Within r2SCAN, Ge₃P₁₆PbSi₄Zn₈(100) [No. 82] is found to have a VBM depth below vacuum of 5.35 eV. Within r2SCAN, Cr₇O₃₂SSr₈ [No. 1] is found to have a density of 3.92 g cm⁻³, an energy relative to the most stable decomposition products of 1 meV per atom and an atomisation energy per atom of 5.30 eV/atom. Within r2SCAN+rVV10, HfOZr₄(113̄) [No. 15] is found to have a vacuum work function of 3.43 eV. Within r2SCAN, a dilute Au solute in Zr5Si4 [P41212] is found to have an E_sol(Au) of 0.19 eV, a ΔH_sol(Au) at saturation of 0.80 eV and a ΔV per Au atom of 6.6 Å³.